Calculated properties

formula	space group	case	theory	result
ScRhGaAl4	P4/mmm	-	PET-OMat-S (machine-learned potential)	formation energy from the elements -0.63 eV/atom
FeNi6W	P4/mmm	at 10 GPa	GGA-PBEsol	cell length a 3.507 angstrom; unit-cell parameter c 6.960 angstrom; crystal density 11.48 g/cm^3; mean nearest-neighbor separation 2.457 angstrom; d_min(Ni–first shell) 2.449 angstrom; maximum first-shell bond length around nickel 2.492 angstrom